Computed values

At the GGA-PBEsol level, C diffusion along the coincidence-site-lattice interface between Ir(111) and N-terminated WC-structured TaN(0001) (16:13 lattice match, 13.9° rotation, strains of 2.7% and 2.7% in TaN) (remark: the same calculation in r2SCAN missed its lab check; an idealized interface) shows a Q ∥ [$\bar{1}$01] (incl. any defect formation) of 1.48 eV, a Q ∥ [1$\bar{2}$1] (incl. any defect formation) of 1.48 eV, an activation energy in the easiest direction minus the bulk value of -0.25 eV and a Q$_{gb}$,min − Q$_{bulk}$ + E$_{seg}$ of -1.91 eV. According to r²SCAN+rVV10, HNMe2 adsorbed on Cu(100), with half a layer of Cl in fourfold hollows (c(2×2)) (molecular adsorption, coverage 0.99 nm⁻²) (remark: not checked against measurements) has an E$_{slab}$+ads − E$_{slab}$ − E$_{ads}$,free of -0.32 eV. According to HSE06-D3(BJ)//r²SCAN+rVV10, the etch step (*Si)2(*SiH)Si• + NF3(g) → (*Si)2(*SiH)SiF + NF2(g) (the dangling bond taking F from NF3) on Si(100)-(2×1), with one H on each dimer atom (1.18 nm² cell) (remark: not checked against measurements) has an adsorption energy E$_{ads}$ before reaction (negative = exothermic) of -0.11 eV, a ΔE$_{rxn}$ with reactants and products at infinite separation of -3.20 eV, an energy of the adsorbed products relative to the separated reactants of -3.31 eV and a desorption energy E$_{des}$ of the volatile product of 0.11 eV. According to HSE06 on r²SCAN geometries (VASP), As_Al at the ISF on the (111) plane in cubic aluminum nitride [#216] (charge state 0, relative to its bulk site) (remark: not checked against measurements; a lower structure may be missing) has an E$_{site}$ at d = 0.3 Å from the fault center (cation-face side, hexagonal layer) of 0.111 eV, a site energy at 2.2 Å from the fault center toward the anion face (hexagonal stacking) of 0.032 eV and an E$_{site}$ (cubic stacking, 4.7 Å from the fault midplane toward the anion face) of -0.196 eV. According to HSE, ruthenium incorporated on the zinc sublattice ($\mathrm{Ru_{Zn}}$) in wurtzite zinc oxide (charge 0, spin 2, about Cs symmetry, nucleus: Zn with 4 O at 1.96 to 1.98 Å, 3.13 Å from the atom with the most spin, mean of 2 alike) (remark: the isotropic part lacks core polarization) has a ⁶⁷Zn Fermi contact parameter a of -0.86 MHz and a Zn-67 anisotropic HFCC A$_{dip}$ (A∥ = A$_{iso}$ + 2A_dip) of -0.16 MHz. According to LAK on r²SCAN geometries, an O atom (bonded to 2 In and 1 Ga; 3.64 Å from the defect) at interstitial H (charge +1; as a hydroxyl; nearest metals Zn at 2.3 Å, In at 2.4 Å, In at 2.6 Å, In at 2.7 Å and In at 3.5 Å) in amorphous InGaZnO_x (In/Ga/Zn molar ratio 3/2/1) (remark: such values missed their lab check; a learned potential made the glass) has a ¹⁷O quadrupole coupling constant (C_Q) of 5.40 MHz. At the rev-vdW-DF2 level, Ta(NH2)Cp(CO)2 adsorbed on N-terminated ε-TaN(10-11) shows a longest carbon-carbon bond length in the adsorbate of 1.43 Å, a r$_{max}$(C–O), adsorbate-internal bonds of 1.36 Å and a d(Ta–N) in the adsorbate of 2.26 Å. At the harmonic transition-state theory on optB88-vdW//rev-vdW-DF2 level, the dissociation of adsorbed SiHCl$_3$ into adsorbed SiHCl$_2$ and Cl on O-covered, Si-terminated tetragonal MoSi$_2$(112) (12.1 O nm⁻²) (cell cross-section 1.24 nm^2) (remark: the same calculation in rev-vdW-DF2 missed its lab check on clean surfaces' barriers; the layer has a lower arrangement that the search missed; the surface itself rearranges; may include a further rebuilding of the surface; the barrier may be too low, as DFT didn't follow the whole path) shows a log₁₀ of the reaction probability per gas-surface collision at 300 °C, without blocking by the layer of -8.9. According to r²SCAN ΔSCF, an oxygen self-interstitial next to hafnium incorporated on the aluminum sublattice ($\mathrm{O_{i}}$–$\mathrm{Hf_{Al}}$) in alpha-alumina (charge +1, atom: O with 1 O at 1.43 Å and 3 Al at 1.87 to 1.99 Å, bonded to the defect's own O) (remark: such values missed their lab check) has an O 1s XPS chemical shift relative to the defect-free host of 2.81 eV, an initial-state O 1s binding-energy shift with respect to the pristine crystal of 3.12 eV and a final-state term of the O 1s CLS (referenced to the defect-free bulk) of -0.31 eV. At the r²SCAN+rVV10 + harmonic transition-state theory on rescaled rev-vdW-DF2 geometries and vibrations level, outward diffusion of P at the Si-terminated PtSi(011) surface (axes b < a < c, 1.3 P atoms/nm², from its most stable site up to 2.37 Å deep to that on the surface) (remark: not checked against measurements; metastable, as a structure with a displaced host atom lies over 1 eV lower; the saddle leads to a state with a displaced host atom) shows a base-10 logarithm of the rate constant in s⁻¹ at 200 °C of 9.1, a base-10 logarithm of the rate constant in s⁻¹ at 300 °C of 9.7 and a base-10 logarithm of the rate constant in s⁻¹ at 400 °C of 10.2. According to HSE06-D3(BJ)//r²SCAN+rVV10 with a CCSD(T) cluster correction, the etch step (*N)3Si(NH2) + HF(g) + H2O(g) → (*N)3SiF + H2O(g) + NH3(g) (HF replacing NH2, with H2O as the proton's relay) on β-Si$_3$N$_4$(10$\bar{1}$0) surface with 4.5 NH$_2$ groups and 4.5 NH groups per nm² (supercell cross-section 1.32 nm²) (remark: r2SCAN+rVV10 missed its lab check on barriers) has a saddle-point energy relative to the separated-reactant asymptote of -0.66 eV and a backward barrier from the surface-bound products of 1.25 eV. According to HSE06-D3(BJ)//r²SCAN+rVV10, the reaction Hf* + 4 F* + Ga(NMe2)3(g) → Hf vacancy + HfF3(NMe2)(g) + GaF(NMe2)2(g) at a top Hf atom (originally bonded to 6 F; already out on the surface, 6.3 Å from its lattice site) on fluorinated monoclinic HfO2(-111), with 18.3 F per nm² (in a rebuilt form of the surface, 1.31 nm² cell) (remark: r2SCAN+rVV10 missed its lab check on which materials etch; the surface has many rebuilt forms, and lower ones may exist; the surface is metastable, as it has a lower form) has an overall energy of reaction per atom etched of 2.82 eV. According to transition-state theory on r²SCAN+rVV10 with rev-vdW-DF2's prefactor, an Au monomer on bare RuO$_2$(110) (remark: this method missed its lab check on barriers; the slab's magnetism may be an artefact) has a single-path hopping rate in the most favourable direction at 25 °C of 5.1e+06 s⁻¹, a single-path hopping rate in the most favourable direction at 100 °C of 6.5e+07 s⁻¹, a single-path hopping rate in the most favourable direction at 250 °C of 1.2e+09 s⁻¹ and a single-path hopping rate in the most favourable direction at 400 °C of 5.9e+09 s⁻¹. At the PW6B95-D3(BJ)//ωB97X-D3(BJ) level, the gas-phase proton-transfer reaction MoCl$_5$ + HBr → MoBrCl$_4$ + HCl (remark: the same calculation in ωB97M-V missed its lab check on transition metals' reaction enthalpies) shows a ΔH$_{rxn}$ at 298 K of -9.3 kJ/mol. At the RPBE on r²SCAN geometries level, lanthanum diffusion via vacancies in hexagonal Al1 C1 Ta2 [#194] (substitutional on the Al site, paired with V_Al) (remark: the same calculation in r2SCAN missed its lab check; an upper bound) shows an activation energy of diffusion at a fixed vacancy concentration of 0.22 eV. At the transition-state theory on RPBE with r²SCAN+rVV10's prefactor level, Zr/W(110), single adatom at a close-packed step (remark: the same calculation in r2SCAN+rVV10 missed its lab check on barriers) shows an interlayer mass-transport rate per path, hopping mechanism, downward, at 25 °C of 1.1e-15 s⁻¹, an interlayer mass-transport rate per path, hopping mechanism, downward, at 100 °C of 3.5e-10 s⁻¹, an interlayer mass-transport rate per path, hopping mechanism, downward, at 250 °C of 0.00069 s⁻¹ and an interlayer mass-transport rate per path, hopping mechanism, downward, at 400 °C of 2.1 s⁻¹. At the HSE level, scandium incorporated on the silicon sublattice next to chlorine incorporated on the carbon sublattice ($\mathrm{Sc_{Si}}$–$\mathrm{Cl_{C}}$) in 4H-silicon carbide (4H polytype, charge -1, spin 1/2, on the hexagonal site of C and the quasi-cubic site of Si, about C1 symmetry, nucleus: Si with 3 C at 1.83 to 1.84 Å, 1 Cl at 2.38 Å and 3 Si at 2.63 to 2.64 Å, with the most spin) shows an atomic spin population (Voronoi partitioning) of 0.308 electrons, a s-orbital spin population in the atom's PAW sphere of 0.013 electrons, a net p-electron spin within the atom's projector augmented-wave sphere of 0.129 electrons and a N$_d$↑ − N$_d$↓ in the atom's PAW sphere of 0.015 electrons. According to r²SCAN+rVV10, Ga_1 on Ir(100) has a minimum adatom–Ir distance in the ground-state adsorption geometry of 2.51 Å, an elevation above the unadsorbed surface's outermost atom at the energetically lowest site of 1.60 Å, a Bader charge at the most stable site of 0.54 e and a magnitude of the adatom's Hirshfeld magnetic moment (spin only) at the lowest-energy site of 0.00 μ_B. At the LAK on r²SCAN geometries level, an In atom (bonded to 6 O; 3.26 Å from the defect) at interstitial H (charge -1; as H on metal; nearest metals Ga at 1.9 Å, Ga at 2.0 Å, In at 2.0 Å, Zn at 2.6 Å and In at 3.3 Å) in amorphous InGaZnO_x (In/Ga/Zn molar ratio 2/3/1) (remark: such values missed their lab check, which had only other elements; a learned potential made the glass; usually not the lowest form at this charge) shows a C_Q(¹¹⁵In) of -284 MHz. At the rev-vdW-DF2//r²SCAN+rVV10 level, a neutral N atom on Ge's site in clean (111) surface of germanium in its 2×2 adatom reconstruction (periodic surface cell, 1.66 nm²) (remark: r2SCAN+rVV10 missed its lab check; may include the trapping of the dopant's carrier) shows a ΔE$_{seg}$ from atomic layer 6 to a threefold site of atomic layer 1 (top layer = 1), negative if favourable of -1.24 eV and a segregation energy from the 6th to the 3rd atomic layer, negative if favorable of -0.70 eV. At the HSE06-D3(BJ)//r²SCAN+rVV10 level, the reaction O-In(NMe2)2* + NH3 → O-In(NH2)(NMe2)* + HNMe2 (co-reactant's ligand exchange; following O-H* + In(NMe2)3 → O-In(NMe2)2* + HNMe2; the grafted In is bonded to one O and one OH of the surface) on α-cristobalite SiO2(101) with 4.9 single silanols per nm² (1.63 nm² cell) (remark: r2SCAN+rVV10 missed its lab check on barriers; a barrierless path may exist; a higher saddle may lie on the way; a lower path may exist; the saddle covers only a later part of the step; the starting surface has a lower form) shows a ΔE‡ relative to the adsorbed reactants of 0.29 eV and a saddle-point energy relative to the reactant asymptote of -0.52 eV. At the LAK on r²SCAN geometries level, an O atom (bonded to 4 In; 3.11 Å from the defect) at interstitial H (charge +1; as a hydroxyl; nearest metals In at 2.4 Å, In at 2.6 Å, In at 2.6 Å, In at 2.8 Å and In at 2.9 Å) in amorphous In-Ga oxide (In:Ga = 3:1) (remark: such values missed their lab check; a learned potential made the glass) shows a ¹⁷O quadrupole coupling constant (C_Q) of 1.68 MHz. At the PBEsol on r²SCAN+rVV10 geometries level, a rutile TiO$_2$ supercell (16 formula units) with 1 Gd substituting for Ti and 1 F for O (lowest-energy configuration found, relaxed to zero stress, space group Cm, parent rutile axes with a ≤ b) (remark: not checked against measurements; the rutile cell can't hold a distortion that may lower it) shows a mean Z*$_{aa}$(O) of -2.92 e, an average Z*$_{bb}$(O) of -2.96 e, an average Born effective charge of O along the c axis of -3.53 e, a mean Z*$_{aa}$(F) of -1.69 e, an average Z*$_{bb}$(F) of -1.47 e and an average Born effective charge of F along the c axis of -1.98 e. At the PBEsol + defect scattering theory level, the rearranged defect that replaces one Ti with B in TiSi [Pnma] (remark: not checked against measurements; only the initial slope, as a whole at.% may add far less; less reliable, as a host atom has left its site) shows an average residual resistivity per at.% over crystal directions, dilute limit of 69.1 μΩ cm per at.%. At the rev-vdW-DF2 on r²SCAN+rVV10 geometries level, one Br atom on free-standing graphene with a divacancy rebuilt as three pentagons and three heptagons (at the top of the permeation barrier) (remark: bonds of the sheet break open) shows a M$_{tot}$ (spin) of 0.00 μ_B. According to r²SCAN+rVV10//rev-vdW-DF2, the reaction Al(C2H5)(Cp)* → Al(C2H5)* + (Cp)* on Al/Cu-terminated θ-CuAl2(101) (remark: the same calculation in rev-vdW-DF2 missed its lab check) has an activation energy from the adsorbed reactant of 0.24 eV. At the HSE06 + one-dimensional multiphonon theory level, germanium incorporated on the phosphorus sublattice ($\mathrm{Ge_{P}}$) in zinc-blende indium phosphide [#216] (total magnetic moment 1 μB for q = 0 and 0 μB for q = -1) (remark: other routes probably dominate; such values missed their lab check badly, and real capture can be far faster) shows a direct NMP electron capture cross section, 300 K, charge state 0 of 8.4e-24 cm², a direct NMP electron capture cross section, 450 K, charge state 0 of 6.4e-22 cm², a nonradiative electron capture coefficient at room temperature, direct multiphonon emission, for a center initially in charge state 0 of 3.5e-16 cm³/s and a local Arrhenius activation energy of the electron-capture cross-section σ$_n$ at about 300 K, trap charge 0 before capture of 0.31 eV. At the level of a mean-field microkinetic model on r²SCAN+rVV10//rev-vdW-DF2 (worse than guessing on published processes), Co grown on Co(0001) by thermal ALD from Co(EtCp)2 and O$_3$ (doses: 10 Pa for 2 s then 100 Pa for 10 s, with 5 s purges) (remark: this model missed its lab check; the growth of metal is probably false, as such processes give oxides; the model has no sink for the precursor's carbon, so any that stays limits growth; saturation is unsure, as dense layers rebuild the surface; self-limited growth, with solid Co3O4 favoured) shows a net Co loading per cycle at T = 300 °C of 1.4 atoms/nm². According to rev-vdW-DF2//r²SCAN+rVV10, the reaction H2O(g) → O(surface) + H2(g) on Si$_{0.5}$Ge$_{0.5}$(100) p(2×2) buckled-dimer surface with 13.1 O atoms nm⁻² adsorbed on the initially clean surface (1.23 nm^2 surface supercell) (remark: r2SCAN+rVV10 missed its lab check on metals; a rebuilt layer, which a real surface needn't reach; one random arrangement of the alloy) has a mean reaction energy between zero coverage and this coverage of -1.58 eV. According to r²SCAN ΔSCF, a scandium vacancy next to fluorine incorporated on the oxygen sublattice ($\mathrm{V_{Sc}}$–$\mathrm{F_{O}}$) in cubic scandium oxide (charge -2, on the Sc site with 6 O at 2.12 Å, atom: O with 3 Sc at 1.97 to 2.08 Å, 2.4 Å from the defect) (remark: such values missed their lab check) has an O 1s XPS chemical shift relative to the defect-free host of -1.20 eV, an initial-state O 1s binding-energy shift with respect to the pristine crystal of -1.15 eV and a final-state term of the O 1s CLS (referenced to the defect-free bulk) of -0.05 eV. At the CCSD(T)//ωB97X-D3(BJ) level, the gas-phase ion-pair formation e⁻ + BCl2(dmae) → BCl2⁻ + dmae⁺ (rearranged) + e⁻ (dmae: 2-dimethylaminoethoxo) (remark: not checked against measurements) shows a thermochemical reaction threshold ΔE(0 K) of 9.68 eV. According to DD-r²SCAN, vanadium (V, which isn't a vacancy) on Zr's site in monoclinic ZrO2 [P21/c] (net spin 0 μB at charge +1 and 1 μB at charge 0) has a (+1/0) CTL above the VBM of 2.02 eV and a (+1/0) CTL below the CBM of 3.99 eV.